Computed values

Compound, Symmetry, System, Method, Result
Ca2Co3O8 (calcium cobalt oxide), P-1, at a temperature of 600 K, r2SCAN+U, cubic anharmonic force as a percentage of the harmonic force at classical thermal displacements 20; four-phonon share of heat-carrying phonon scattering in per cent 6; percentage contribution of tunneling to thermal conductivity 6
CaSc2Se4, P2/m, -, r2SCAN+rVV10, NN Sc–Se separation 2.66 Å; NN Ca–Se separation 2.88 Å
MnS2O6F2, P-3, -, r2SCAN+U+rVV10 and HSE06, high-frequency relative permittivity 2.23; phonon contribution to the static permittivity 2.07; optical index n 1.49; birefringence δ 0.063; sub-bandgap reflectance 0.039; electronic polarizability α_e 10.5 Å³ per formula unit
BaTiS4 (barium titanium sulfide), C2/c, -, HSE06 hybrid DFT, high-frequency relative permittivity 5.11; optical index n 2.26; birefringence δ 0.226; sub-bandgap reflectance 0.150; electronic polarizability α_e 22.7 Å³ per formula unit